Calculated properties

At the r2SCAN+rVV10 level, a cubic TaIr3(100)/TiSi2(111) [Fddd] stack, coincidence cell 3 shows an ideal work of separation of 5.03 J/m2, a d_min (film–substrate) of 2.23 Å and a contact potential difference of 0.426 eV.
According to r2SCAN+rVV10, a fcc Cu(111)/hexagonal SrCuAs(0001) stack (remark: this method failed a lab check: work of separation) has an ideal work of separation of 1.17 J/m2.
According to r2SCAN+rVV10, a cubic Ca(111)/hexagonal AlB2(0001) stack has an ideal work of separation of 3.07 J/m2, a d_min (film–substrate) of 2.44 Å and a contact potential difference of -2.96 eV.
At the r2SCAN+rVV10 level, a rhombohedral IrF3(01-12)/monoclinic InTaO4(010) stack shows an ideal work of separation of 1.59 J/m2, a d_min (film–substrate) of 2.10 Å and an interface dipole barrier of 1.62 eV.
At the r2SCAN+rVV10 level, a hexagonal Cd(0001)/orthorhombic SrCaGe(100) stack (remark: this method failed a lab check: work of separation) shows an ideal work of separation of 1.03 J/m2.
At the r2SCAN+rVV10 level, Ir(111) on VN(110) (rock salt structure) shows an ideal work of separation of 3.94 J/m2, an adhesion energy Wad (capped at twice the metal's surface energy) of 3.94 J/m2, a wetting angle of 69.2 ° and an interlayer distance at the interface of 2.00 Å.
At the r2SCAN+rVV10 level, an orthorhombic BaBr2(100)/cubic In2O3(100) stack shows an ideal work of separation of 0.856 J/m2, a d_min (film–substrate) of 2.42 Å and an interface dipole barrier of -0.207 eV.
According to r2SCAN+rVV10, a cubic SrN2O6(111)/cubic Ge(111) stack, coincidence cell 3 has an ideal work of separation of 0.534 J/m2, a d_min (film–substrate) of 2.15 Å and an interface dipole barrier of -0.126 eV.
At the r2SCAN+rVV10 level, a hcp Lu(0001)/antifluorite Na2O(111) stack (remark: this method failed a lab check: work of separation) shows an ideal work of separation of 1.05 J/m2.
At the r2SCAN+rVV10 level, a hexagonal Nb5N6(10-10)/fcc Au(100) stack, coincidence cell 4 shows an ideal work of separation of 2.79 J/m2, a d_min (film–substrate) of 2.67 Å and a contact potential difference of -1.51 eV.
At the r2SCAN+rVV10 level, a fcc Al(111)/cubic YPd3(111) stack shows an ideal work of separation of 3.03 J/m2, a d_min (film–substrate) of 2.38 Å and a contact potential difference of -0.0921 eV.
At the r2SCAN+rVV10 level, a tetragonal GeO2(100)/trigonal CaCd2P2(0001) stack shows an ideal work of separation of 0.540 J/m2, a d_min (film–substrate) of 2.41 Å and an interface dipole barrier of 1.48 eV.
According to r2SCAN+rVV10, a fcc Ag(111)/trigonal Cs2PtC2(10-10) stack (remark: this method failed a lab check: work of separation) has an ideal work of separation of 0.419 J/m2.
According to r2SCAN+rVV10, Pm-3m PrCd(110) on F-43m AlSb(110) (remark: this method failed a lab check: work of separation) has an ideal work of separation of 1.54 J/m2.
According to r2SCAN+rVV10, a fcc Ag(110)/cubic ZnGa2O4(110) stack, coincidence cell 2 (remark: this method failed a lab check: work of separation) has an ideal work of separation of 1.05 J/m2.
At the r2SCAN+rVV10 level, a body-centered tetragonal In(101)/rhombohedral MoB2(01-12) stack, coincidence cell 4 shows an ideal work of separation of 2.46 J/m2, a d_min (film–substrate) of 2.37 Å and a contact potential difference of -0.276 eV.
According to r2SCAN+rVV10, CuPd(110) on PbF2(111) (fluorite structure) (remark: this method failed a lab check: a work of adhesion's change between two substrates) has an ideal work of separation of 0.810 J/m2, an adhesion energy Wad (capped at twice the metal's surface energy) of 0.811 J/m2 and a wetting angle of 126 °.
At the r2SCAN+rVV10 level, P4/mbm RbAlF4(001) on P63/mmc Li3P(0001) shows an ideal work of separation of 0.313 J/m2, a d_min (film–substrate) of 2.03 Å and an interface dipole barrier of -2.65 eV.
At the r2SCAN+rVV10 level, a hexagonal Pt2B(10-10)/orthorhombic Nb2C(100) stack shows an ideal work of separation of 3.61 J/m2, a d_min (film–substrate) of 2.30 Å and a contact potential difference of 2.01 eV.
According to r2SCAN+rVV10, C2/c Pd5B2(100) on C2/c V2Se9(110) (remark: this method failed a lab check: work of separation) has an ideal work of separation of 1.61 J/m2.
According to r2SCAN+rVV10, Pna21 ZnSiN2(100) on Pmn21 Cu3AsS4(110) has an ideal work of separation of 1.36 J/m2, a d_min (film–substrate) of 1.73 Å and an interface dipole barrier of 0.539 eV.
At the r2SCAN+rVV10 level, a bcc Ta(110)/tetragonal CuInS2(101) stack (remark: this method failed a lab check: work of separation) shows an ideal work of separation of 3.19 J/m2.
According to r2SCAN+rVV10, Fd-3m CoCr2O4(111) on P42/mmc PtS(110) has an ideal work of separation of 1.46 J/m2, a d_min (film–substrate) of 2.09 Å and an interface dipole barrier of -0.379 eV.
According to r2SCAN+rVV10, a C15 ScNi2(110)/cubic AgCl(110) stack (remark: this method failed a lab check: work of separation) has an ideal work of separation of 2.29 J/m2.
According to r2SCAN+rVV10, a TaN(10-11) [P-6m2]/orthorhombic NiSi(011) stack, coincidence cell 3 has an ideal work of separation of 3.85 J/m2, a d_min (film–substrate) of 1.90 Å and a contact potential difference of -0.393 eV.
At the r2SCAN+rVV10 level, a fcc Al(100)/L12 NbRh3(100) stack, coincidence cell 2 shows an ideal work of separation of 6.04 J/m2, a d_min (film–substrate) of 2.52 Å and a contact potential difference of -0.384 eV.
At the r2SCAN+rVV10 level, a tetragonal MoO2(100)/CrB-type TaB(010) stack, coincidence cell 2 shows an ideal work of separation of 3.90 J/m2, a d_min (film–substrate) of 2.00 Å and a contact potential difference of 1.88 eV.
According to r2SCAN+rVV10, a monoclinic SrGeO3(11-1)/monoclinic SrSiO3(100) stack, coincidence cell 4 has an ideal work of separation of 1.09 J/m2, a d_min (film–substrate) of 2.34 Å and an interface dipole barrier of 0.407 eV.
According to r2SCAN+rVV10, a zinc-blende BeTe(110)/cubic BaSnO3(110) stack has an ideal work of separation of 1.90 J/m2, a d_min (film–substrate) of 1.46 Å and an interface dipole barrier of 0.154 eV.
At the r2SCAN+rVV10 level, a fcc Pd(110)/orthorhombic Sb2S3(100) stack (remark: this method failed a lab check: work of separation) shows an ideal work of separation of 2.26 J/m2.
According to r2SCAN+rVV10, a rhombohedral RbIO3(11-20)/cubic SiC2N4(100) stack has an ideal work of separation of 0.911 J/m2, a d_min (film–substrate) of 1.69 Å and an interface dipole barrier of -2.64 eV.
At the r2SCAN+rVV10 level, Pnma SrRuO3(100) on Im-3m Ta(110) shows an ideal work of separation of 4.23 J/m2, a d_min (film–substrate) of 2.02 Å and a contact potential difference of -0.0770 eV.